Computed values

compound & space group & functional & result \\
\hline
Ta$_3$Nb$_4$Sn & No. 123 & r²SCAN & wavelength (dip in reflectance) 460 nm; reflectance (dip in reflectance) 46 % \\
Th$_4$Si$_3$S & No. 139 & r²SCAN & volume 26.8 Å³ per atom \\
K$_3$MgH$_5$ & No. 140 & r²SCAN & electrons per atom (filled shells, K 3p) 6.0; band centre from the valence band top (filled shells, K 3p) -13.24 eV; electrons per atom (filled shells, H 1s) 1.6; band centre from the valence band top (filled shells, H 1s) -1.39 eV \\
VGeSb & No. 129 & r²SCAN & nearest neighbours (Ge–Ge) 2.57 Å; nearest neighbours (V–Ge) 2.64 Å; nearest neighbours (V–Sb) 2.79 Å \\